Relaxed structures from a DFT study of N on Si's site near the interface of pseudomorphic Si0.75Ge0.25 on Si(001)

They can include metastable forms and reference structures, such as a clean host or a free molecule. Learned potentials proposed many of the starting structures, and made any amorphous part.

A periodic cell (Ge30NSi209, net moment 1 μB), relaxed in HSE06:
240
Lattice="12.174 0 0 0 12.174 0 0 0 32.9198" pbc="T T T"
Si 7.917 0.596 0.698
Si 11.565 1.853 0.703
Si 3.038 3.03 0.721
Si 6.68 4.286 0.697
Ge 10.344 5.471 0.727
Si 1.83 6.685 0.719
Si 5.469 7.927 0.714
Ge 9.121 9.135 0.724
Ge 0.63 10.307 0.701
Si 4.269 11.566 0.726
Ge 0.014 0.025 2.105
Si 3.658 1.214 2.098
Ge 7.31 2.441 2.096
Si 10.967 3.627 2.125
Si 2.405 4.848 2.072
Si 6.107 6.109 2.063
Si 9.754 7.309 2.134
Si 1.234 8.48 2.125
Si 4.858 9.74 2.101
Si 8.475 10.978 2.107
Si 7.912 6.708 3.45
Si 1.863 0.612 3.493
Si 5.47 1.793 3.481
Si 9.162 3.018 3.502
Si 0.603 4.274 3.478
Ge 4.249 5.497 3.451
Si 11.584 7.892 3.495
Si 3.043 9.142 3.487
Si 6.67 10.354 3.48
Ge 10.311 11.564 3.525
Si 7.298 8.514 4.805
Si 6.089 0.001 4.867
Si 9.712 1.234 4.933
Ge 1.2 2.436 4.9
Ge 4.867 3.625 4.896
Ge 8.531 4.875 4.872
Si 0.006 6.076 4.877
Si 3.614 7.32 4.858
Si 10.988 9.703 4.86
Si 2.476 10.981 4.857
Si 1.827 6.681 6.244
Ge 5.483 7.881 6.226
Ge 9.137 9.075 6.223
Si 4.269 11.629 6.244
Si 7.879 0.625 6.271
Si 11.52 1.83 6.312
Si 3.029 3.048 6.309
Si 6.705 4.25 6.287
Si 10.382 5.461 6.273
Ge 0.639 10.36 6.264
Si 2.426 4.876 7.643
Si 9.726 7.245 7.638
Si 1.241 8.484 7.63
Ge 4.888 9.782 7.63
Si 0.001 0.028 7.672
Si 3.67 1.247 7.668
Si 7.299 2.441 7.655
Si 10.93 3.659 7.685
Si 6.08 6.049 7.652
Ge 8.527 10.945 7.667
Si 1.842 0.622 9.015
Si 5.492 1.889 9.047
Si 0.61 4.261 9.017
Si 4.258 5.433 9.012
Si 7.908 6.649 8.997
Ge 11.559 7.918 9.019
Si 9.084 3.058 9.06
Ge 3.054 9.111 9.069
Si 6.694 10.313 9.074
Si 10.371 11.583 9.051
Ge 6.119 0.026 10.402
Si 9.724 1.228 10.39
Si 1.261 2.45 10.373
Si 8.421 4.882 10.439
Si 0.027 6.074 10.393
Si 10.948 9.765 10.427
Si 2.384 10.97 10.398
Si 4.901 3.705 10.467
Ge 3.726 7.215 10.504
Ge 7.283 8.431 10.472
Ge 10.313 5.529 11.738
Si 7.927 0.706 11.804
Ge 11.594 1.806 11.757
Si 3.063 3.033 11.766
Si 1.81 6.653 11.803
Si 9.121 9.188 11.789
Si 0.604 10.333 11.782
Ge 4.246 11.504 11.781
Si 6.604 4.519 11.941
Si 5.589 7.592 12.009
Si 7.304 2.575 13.137
Si 2.569 4.883 13.144
Si 9.572 7.323 13.132
Si 1.196 8.497 13.129
Si 3.637 1.204 13.152
Ge 11.001 3.692 13.18
N 6.089 6.08 13.167
Ge 4.897 9.591 13.203
Si 8.502 11.015 13.156
Si 0.009 12.133 13.166
Si 4.528 5.572 14.34
Si 7.632 6.627 14.337
Si 1.835 0.569 14.513
Ge 5.495 1.838 14.527
Si 9.116 3.093 14.534
Si 0.729 4.283 14.515
Ge 11.473 7.92 14.501
Si 10.343 11.56 14.512
Si 2.989 9.088 14.553
Si 6.717 10.357 14.553
Si 4.918 3.751 15.837
Si 8.441 4.926 15.82
Si 3.718 7.265 15.827
Si 7.27 8.466 15.823
Ge 9.718 1.229 15.901
Ge 1.244 2.423 15.904
Ge 0.019 6.073 15.911
Si 10.926 9.766 15.909
Si 2.427 10.937 15.894
Si 6.083 12.154 15.92
Si 3.106 3.102 17.236
Si 10.283 5.486 17.226
Si 1.9 6.688 17.247
Si 5.476 7.928 17.245
Si 9.099 9.09 17.221
Si 7.88 0.592 17.294
Si 11.561 1.837 17.297
Si 6.703 4.274 17.26
Si 0.597 10.353 17.257
Si 4.247 11.562 17.26
Si 12.172 0 18.632
Si 3.672 1.246 18.598
Si 7.296 2.441 18.629
Si 10.919 3.671 18.613
Si 2.447 4.876 18.632
Si 6.086 6.101 18.616
Si 9.736 7.303 18.614
Si 1.245 8.522 18.599
Si 4.865 9.743 18.624
Si 8.503 10.922 18.612
Si 1.836 0.631 19.967
Si 5.477 1.832 19.993
Si 9.12 3.041 19.993
Si 0.593 4.275 19.966
Si 4.269 5.488 19.993
Si 7.911 6.7 19.985
Si 11.58 7.907 19.96
Si 3.044 9.14 19.988
Si 6.689 10.342 19.992
Si 10.337 11.547 19.973
Si 6.088 0.001 21.349
Si 9.732 1.205 21.341
Si 1.207 2.446 21.333
Si 0 6.093 21.342
Si 10.963 9.73 21.335
Si 2.44 10.975 21.338
Si 4.868 3.658 21.354
Si 8.515 4.872 21.35
Si 3.652 7.313 21.352
Si 7.302 8.52 21.355
Si 7.912 0.606 22.713
Si 11.56 1.824 22.701
Si 3.033 3.052 22.704
Si 6.694 4.262 22.717
Si 10.347 5.481 22.706
Si 1.824 6.7 22.71
Si 5.477 7.915 22.718
Si 9.136 9.128 22.707
Si 0.611 10.355 22.699
Si 4.261 11.571 22.711
Si 12.172 0.002 24.069
Si 3.647 1.225 24.069
Si 7.304 2.433 24.075
Si 10.954 3.651 24.068
Si 2.43 4.874 24.074
Si 6.085 6.088 24.079
Si 9.74 7.303 24.074
Si 1.217 8.53 24.069
Si 4.869 9.744 24.075
Si 8.525 10.954 24.074
Si 1.823 0.613 25.434
Si 5.474 1.827 25.434
Si 9.131 3.043 25.437
Si 0.605 4.263 25.435
Si 4.258 5.479 25.438
Si 7.914 6.695 25.439
Si 11.566 7.917 25.435
Si 3.042 9.135 25.435
Si 6.697 10.348 25.437
Si 10.349 11.568 25.438
Si 6.084 0.001 26.799
Si 9.74 1.22 26.804
Si 1.216 2.438 26.801
Si 4.868 3.652 26.8
Si 8.52 4.867 26.802
Si 12.172 6.089 26.8
Si 3.649 7.307 26.797
Si 7.306 8.521 26.801
Si 10.957 9.741 26.802
Si 2.434 10.961 26.798
Si 7.909 0.61 28.163
Si 11.567 1.831 28.168
Si 3.045 3.045 28.165
Si 6.692 4.258 28.166
Si 10.345 5.476 28.164
Si 1.826 6.698 28.163
Si 5.478 7.91 28.159
Si 9.13 9.133 28.166
Si 0.61 10.35 28.163
Si 4.258 11.567 28.165
Si 0.005 0.002 29.527
Si 3.652 1.221 29.532
Si 7.299 2.431 29.532
Si 10.957 3.654 29.537
Si 2.437 4.873 29.526
Si 6.078 6.084 29.526
Si 9.733 7.301 29.524
Si 1.22 8.525 29.527
Si 4.872 9.735 29.52
Si 8.52 10.961 29.53
Si 1.828 0.609 30.896
Si 5.475 1.826 30.904
Si 9.125 3.039 30.894
Si 0.617 4.265 30.895
Si 4.256 5.479 30.9
Si 7.902 6.696 30.885
Si 11.563 7.907 30.88
Si 3.054 9.125 30.89
Si 6.69 10.35 30.889
Si 10.351 11.574 30.887
Si 8.495 4.866 32.242
Si 7.274 8.516 32.246
Si 10.953 9.735 32.225
Si 2.475 10.96 32.245
Si 9.744 1.218 32.265
Si 1.22 2.437 32.261
Si 4.856 3.652 32.269
Si 0.02 6.097 32.253
Si 3.649 7.304 32.272
Si 6.087 12.17 32.266

A periodic cell (Ge60NSi419, charge +1), relaxed in HSE06:
480
Lattice="12.174 12.174 0 -12.174 12.174 0 0 0 32.9198" pbc="T T T"
Si -0.611 1.855 0.696
Ge -1.832 5.471 0.722
Si 1.829 6.683 0.71
Si -6.705 7.928 0.71
Si 5.468 7.927 0.707
Ge -3.054 9.136 0.72
Ge 9.12 9.135 0.715
Ge 0.629 10.308 0.695
Si -7.903 11.566 0.718
Si 4.266 11.567 0.721
Si -4.256 12.771 0.693
Si 7.913 12.773 0.689
Si -0.61 14.028 0.697
Si -9.136 15.205 0.712
Si 3.037 15.204 0.717
Si -5.494 16.462 0.69
Si 6.679 16.461 0.693
Ge -1.83 17.648 0.716
Si 1.831 18.861 0.716
Ge 0.63 22.481 0.694
Ge 0.014 0.025 2.093
Si -1.208 3.627 2.118
Si 2.404 4.849 2.062
Si -6.067 6.11 2.057
Si 6.106 6.11 2.055
Si -2.422 7.309 2.127
Si 1.231 8.478 2.113
Si -7.316 9.742 2.094
Si 4.855 9.739 2.091
Si -3.699 10.98 2.102
Si 8.469 10.979 2.09
Ge 0.013 12.2 2.097
Si -8.514 13.39 2.083
Si 3.654 13.389 2.093
Ge -4.863 14.618 2.086
Ge 7.308 14.615 2.088
Si -1.205 15.806 2.11
Si 2.405 17.023 2.066
Si -2.421 19.484 2.123
Si 1.235 20.656 2.12
Ge 4.247 5.498 3.441
Si -4.264 6.71 3.443
Ge 4.249 17.672 3.444
Si -4.262 18.884 3.439
Si -3.015 3.019 3.493
Si 0.603 4.276 3.468
Si -0.591 7.894 3.485
Si -9.129 9.146 3.481
Si 3.039 9.137 3.472
Si -5.505 10.357 3.473
Si 6.669 10.352 3.466
Ge -1.862 11.567 3.519
Ge 10.304 11.567 3.503
Si -10.307 12.787 3.474
Si 1.858 12.787 3.487
Si -6.705 13.972 3.467
Si 5.469 13.967 3.472
Si -3.009 15.202 3.485
Si 0.601 16.449 3.468
Si -0.592 20.066 3.485
Si 3.609 7.32 4.846
Si -4.878 8.517 4.796
Si 7.296 8.515 4.793
Si -9.697 10.99 4.844
Si 2.468 10.972 4.838
Si 3.613 19.496 4.848
Si -1.199 21.883 4.835
Ge 1.209 2.434 4.879
Ge -3.644 4.876 4.862
Si 0.005 6.078 4.865
Si -1.186 9.704 4.851
Si -6.086 12.184 4.853
Si 6.089 12.171 4.852
Si -2.456 13.422 4.912
Si 9.711 13.404 4.916
Ge 1.195 14.614 4.893
Ge -7.307 15.801 4.883
Ge 4.868 15.799 4.885
Ge -3.641 17.053 4.86
Si 0.005 18.249 4.866
Si 1.823 6.685 6.235
Ge -6.693 7.886 6.216
Ge 5.481 7.881 6.209
Ge -3.038 9.08 6.211
Si -7.904 11.643 6.233
Si 4.263 11.612 6.215
Si -4.291 12.824 6.241
Si 1.824 18.854 6.231
Ge -3.039 21.25 6.211
Ge 0.623 22.545 6.229
Si -0.643 1.824 6.28
Si 3.03 3.053 6.297
Si -1.792 5.466 6.26
Ge 0.638 10.36 6.258
Si 7.878 12.791 6.255
Si -0.659 14.009 6.308
Si 3.029 15.221 6.296
Si -5.468 16.429 6.271
Si 6.706 16.423 6.276
Si -1.791 17.634 6.264
Si 0 0.029 7.65
Si -1.22 3.65 7.644
Si 2.422 4.879 7.63
Si -2.452 7.249 7.627
Si 1.238 8.483 7.627
Ge -7.291 9.793 7.61
Ge 4.888 9.777 7.615
Ge -3.635 10.98 7.621
Si 3.657 13.395 7.63
Si -4.876 14.626 7.642
Si 7.302 14.606 7.633
Si 2.428 17.049 7.632
Si -6.095 18.226 7.634
Si 6.079 18.224 7.638
Si -2.447 19.419 7.624
Si 1.212 20.672 7.585
Ge 8.527 10.94 7.659
Si -0.001 12.203 7.663
Si -8.505 13.435 7.666
Si -1.247 15.839 7.687
Si 0.608 4.269 9.005
Si 4.257 5.444 8.992
Si -4.27 6.653 8.986
Ge -0.622 7.924 9.014
Si -5.463 10.367 9.012
Si -1.806 11.587 9.038
Si 10.378 11.575 9.035
Si -10.341 12.806 9
Si 1.841 12.795 9.003
Si 5.477 14.017 8.991
Si -6.675 14.082 9.046
Si 9.124 15.206 9.005
Si 0.615 16.432 9.012
Si 4.26 17.61 9
Si -4.268 18.821 8.978
Ge -0.614 20.088 9.005
Ge 3.006 21.316 9.008
Ge 3.056 9.119 9.06
Si 6.688 10.304 9.065
Si -3.1 15.232 9.061
Si 1.25 2.456 10.358
Si -3.687 4.846 10.361
Si 0.021 6.08 10.385
Ge -4.863 8.512 10.386
Si -1.228 9.773 10.423
Si -9.804 10.983 10.38
Si 2.383 10.973 10.39
Ge -6.063 12.214 10.391
Ge 6.125 12.189 10.391
Si -2.454 13.401 10.384
Si 9.736 13.39 10.375
Si 1.259 14.618 10.368
Si 4.87 15.808 10.392
Si -3.749 17.076 10.438
Si 0.034 18.246 10.384
Ge 3.656 19.437 10.416
Si -1.218 21.934 10.412
Ge 3.716 7.21 10.492
Ge 7.298 8.42 10.462
Si -7.297 15.903 10.466
Ge -1.857 5.528 11.742
Ge -1.846 17.681 11.733
Ge -0.579 1.803 11.752
Si 3.039 3.055 11.759
Si 1.802 6.674 11.795
Si -6.679 7.871 11.802
Si -3.053 9.201 11.788
Si 9.139 9.163 11.78
Si 0.605 10.342 11.777
Ge 4.25 11.501 11.768
Ge -7.961 11.578 11.768
Si 7.959 12.804 11.795
Si -4.254 12.884 11.794
Ge -0.583 13.969 11.752
Si 3.059 15.191 11.767
Si 6.691 16.43 11.759
Si 1.808 18.828 11.801
Si 0.602 22.507 11.776
Si 5.585 7.602 12.004
Si -5.573 16.693 11.961
Si 2.553 4.902 13.123
Si -2.487 7.366 13.143
Si 1.24 8.525 13.128
Si -8.567 13.418 13.149
Si 7.35 14.637 13.13
Si -2.583 19.476 13.11
Si 1.185 20.669 13.125
Ge -1.16 3.69 13.177
Ge 4.916 9.605 13.215
Ge -7.322 9.704 13.189
Si -3.674 11.026 13.159
Si 8.53 10.97 13.156
Si 0.01 12.133 13.17
Si 3.638 13.365 13.155
Si -4.891 14.732 13.161
Ge -1.221 15.832 13.181
Si 2.454 17.012 13.152
N -6.081 18.239 13.162
Si 6.095 18.234 13.162
Si 0.01 24.306 13.163
Si 4.528 5.564 14.33
Si -4.532 18.786 14.327
Si -3.042 3.09 14.536
Si 0.733 4.288 14.527
Si -4.27 6.707 14.528
Ge -0.622 7.952 14.511
Si -1.829 11.56 14.518
Si 10.353 11.556 14.517
Si -10.348 12.745 14.518
Si 1.834 12.741 14.519
Ge -6.702 13.995 14.533
Ge 5.496 14.005 14.525
Si -3.082 15.242 14.547
Si 0.649 16.425 14.524
Si 4.263 17.647 14.528
Ge -0.703 20.087 14.513
Si 3.015 9.107 14.559
Si -5.46 10.359 14.55
Si 6.735 10.361 14.556
Si 2.978 21.263 14.552
Si 3.738 7.283 15.829
Si 7.258 8.465 15.825
Si -7.245 15.913 15.843
Si -3.744 17.075 15.831
Ge 1.242 2.423 15.911
Si -3.652 4.895 15.904
Ge 0.033 6.078 15.922
Si -4.865 8.527 15.901
Si -1.233 9.776 15.923
Si -9.753 10.935 15.897
Si 2.433 10.944 15.907
Si -6.094 12.145 15.929
Si 6.087 12.155 15.926
Ge -2.459 13.39 15.918
Ge 9.725 13.401 15.905
Ge 1.233 14.586 15.918
Si 4.876 15.854 15.92
Ge 0.006 18.239 15.923
Si 3.648 19.463 15.903
Si -1.245 21.937 15.915
Si 3.103 3.104 17.241
Si -1.901 17.661 17.237
Si -3.072 21.254 17.222
Si -0.61 1.834 17.308
Si -1.839 5.466 17.289
Si 1.916 6.68 17.251
Si -6.698 7.92 17.258
Si 5.483 7.924 17.265
Si -3.047 9.129 17.276
Si 0.607 10.359 17.271
Si -7.931 11.554 17.266
Si 4.253 11.56 17.272
Si -4.299 12.763 17.308
Si 7.884 12.769 17.298
Si -0.618 14.002 17.311
Si 3.079 15.228 17.298
Si -5.477 16.446 17.28
Si 6.704 16.449 17.272
Si 1.853 18.875 17.303
Si 0.596 22.525 17.268
Si 2.457 4.873 18.645
Si -6.086 6.098 18.632
Si 6.087 6.098 18.634
Si -2.428 7.305 18.636
Si 1.257 8.519 18.602
Si -7.31 9.737 18.634
Si 4.868 9.742 18.636
Si 8.499 10.917 18.61
Si 12.173 12.171 18.64
Si -8.498 13.417 18.6
Si 3.661 13.389 18.642
Si -4.878 14.61 18.642
Si 7.299 14.615 18.639
Si -1.261 15.841 18.621
Si -2.446 19.475 18.627
Si 1.218 20.705 18.637
Si -1.223 3.655 18.656
Si -3.66 10.943 18.652
Si -0.001 12.172 18.652
Si 2.438 17.043 18.654
Si 0.616 4.267 19.995
Si 4.272 5.484 20.009
Si -4.259 6.699 19.997
Si -0.581 7.905 19.972
Si -9.132 9.137 20.001
Si 3.047 9.135 20
Si -5.487 10.34 20.005
Si 6.691 10.341 20.001
Si 10.334 11.543 19.977
Si -1.829 11.558 20.005
Si -10.335 12.804 19.972
Si 1.828 12.788 20.001
Si -6.698 14.002 20.003
Si 5.481 14.002 20.007
Si -3.055 15.215 20.006
Si 9.123 15.212 20.006
Si 0.584 16.447 19.982
Si 4.267 17.659 20.005
Si -4.265 18.874 20.001
Si -0.613 20.085 19.987
Si -1.204 9.727 21.349
Si -9.732 10.975 21.347
Si 9.731 13.374 21.348
Si 1.203 14.619 21.349
Si 1.22 2.437 21.352
Si -3.656 4.87 21.36
Si 0.008 6.09 21.356
Si 3.654 7.31 21.364
Si -4.871 8.518 21.365
Si 7.301 8.521 21.366
Si 2.437 10.961 21.361
Si -6.087 12.173 21.361
Si 6.09 12.173 21.361
Si -2.438 13.387 21.363
Si -7.303 15.827 21.366
Si 4.869 15.83 21.364
Si -3.658 17.045 21.362
Si -0.006 18.265 21.357
Si 3.651 19.484 21.362
Si -1.221 21.909 21.353
Si -0.612 1.819 22.706
Si 3.041 3.046 22.721
Si -1.824 5.478 22.714
Si 1.828 6.699 22.724
Si -6.697 7.913 22.725
Si 5.477 7.914 22.728
Si -3.035 9.125 22.715
Si 9.131 9.13 22.723
Si 0.61 10.348 22.72
Si -7.913 11.57 22.722
Si 4.262 11.568 22.722
Si -4.262 12.779 22.723
Si 7.914 12.777 22.724
Si -0.612 14.001 22.72
Si 3.033 15.226 22.713
Si -5.479 16.434 22.728
Si 6.695 16.435 22.725
Si -1.829 17.654 22.72
Si 1.822 18.874 22.718
Si 0.61 22.53 22.706
Si -0.001 0.001 24.077
Si -1.218 3.648 24.072
Si 2.433 4.871 24.083
Si -6.089 6.087 24.086
Si 6.085 6.087 24.087
Si -2.433 7.301 24.081
Si 1.217 8.524 24.084
Si -7.304 9.742 24.082
Si 4.869 9.742 24.085
Si -3.647 10.952 24.08
Si 8.522 10.955 24.087
Si -0.001 12.175 24.081
Si -8.523 13.395 24.082
Si 3.646 13.397 24.076
Si -4.869 14.606 24.085
Si 7.305 14.607 24.081
Si -1.22 15.827 24.082
Si 2.43 17.048 24.081
Si -2.436 19.478 24.084
Si 1.216 20.704 24.074
Si -3.043 3.042 25.441
Si 0.605 4.26 25.44
Si 4.259 5.477 25.445
Si -4.259 6.693 25.443
Si -0.61 7.913 25.445
Si -9.132 9.134 25.44
Si 3.043 9.133 25.445
Si -5.476 10.346 25.441
Si 6.695 10.348 25.447
Si -1.825 11.566 25.446
Si 10.349 11.567 25.445
Si -10.35 12.785 25.441
Si 1.824 12.786 25.442
Si -6.697 13.999 25.444
Si 5.474 14.001 25.439
Si -3.044 15.216 25.446
Si 0.606 16.438 25.444
Si 4.258 17.652 25.443
Si -4.26 18.868 25.447
Si -0.608 20.092 25.441
Si 1.216 2.437 26.805
Si -3.654 4.865 26.805
Si -0.003 6.085 26.805
Si 3.65 7.305 26.803
Si -4.867 8.52 26.803
Si 7.305 8.521 26.806
Si -1.217 9.739 26.806
Si -9.74 10.96 26.802
Si 2.434 10.961 26.804
Si -6.087 12.172 26.803
Si 6.082 12.175 26.803
Si -2.434 13.392 26.81
Si 9.74 13.393 26.808
Si 1.217 14.613 26.805
Si -7.305 15.824 26.805
Si 4.868 15.826 26.802
Si -3.655 17.04 26.807
Si -0.001 18.265 26.805
Si 3.65 19.48 26.8
Si -1.217 21.915 26.806
Si -0.608 1.83 28.17
Si 3.045 3.044 28.167
Si -1.83 5.474 28.167
Si 1.825 6.697 28.165
Si -6.696 7.91 28.16
Si 5.478 7.91 28.162
Si -3.044 9.132 28.168
Si 9.13 9.134 28.168
Si 0.61 10.349 28.166
Si -7.915 11.566 28.167
Si 4.258 11.568 28.168
Si -4.264 12.782 28.167
Si 7.908 12.784 28.165
Si -0.607 14.004 28.171
Si 3.045 15.22 28.166
Si -5.482 16.431 28.169
Si 6.692 16.431 28.167
Si -1.828 17.65 28.167
Si 1.827 18.873 28.165
Si 0.611 22.524 28.165
Si -1.218 3.653 29.537
Si 2.436 4.872 29.526
Si 6.078 6.083 29.526
Si -2.441 7.3 29.524
Si 1.219 8.524 29.527
Si -7.302 9.735 29.52
Si 4.871 9.736 29.52
Si -3.653 10.959 29.53
Si 8.519 10.961 29.53
Si -12.169 12.176 29.526
Si 0.005 12.176 29.527
Si -8.521 13.394 29.532
Si 3.651 13.396 29.532
Si -4.875 14.605 29.532
Si 7.298 14.606 29.531
Si -1.216 15.829 29.537
Si 2.437 17.048 29.526
Si 6.078 18.257 29.526
Si -2.44 19.476 29.524
Si 1.222 20.7 29.527
Si 0.616 4.264 30.891
Si 4.255 5.479 30.897
Si -4.273 6.696 30.884
Si -0.612 7.907 30.878
Si -9.119 9.125 30.888
Si 3.053 9.125 30.888
Si -5.483 10.349 30.888
Si 6.689 10.351 30.888
Si -1.823 11.573 30.885
Si 10.351 11.574 30.884
Si -10.346 12.783 30.893
Si 1.828 12.784 30.894
Si -6.699 14 30.902
Si 5.473 14.002 30.902
Si -3.049 15.213 30.892
Si 9.124 15.213 30.892
Si 0.618 16.44 30.893
Si 4.256 17.654 30.899
Si -4.272 18.871 30.882
Si -0.61 20.082 30.877
Si -3.68 4.865 32.239
Si 0.018 6.096 32.248
Si -4.9 8.516 32.243
Si 7.273 8.515 32.241
Si -1.222 9.735 32.221
Si -9.698 10.96 32.241
Si 2.474 10.961 32.241
Si -3.679 17.041 32.237
Si 0.022 18.274 32.248
Si -1.221 21.91 32.219
Si 1.22 2.437 32.255
Si 3.648 7.304 32.266
Si -6.085 12.17 32.261
Si 6.083 12.172 32.261
Si -2.43 13.392 32.261
Si 9.742 13.392 32.26
Si 1.221 14.611 32.257
Si -7.318 15.827 32.264
Si 4.855 15.827 32.266
Si 3.65 19.479 32.269
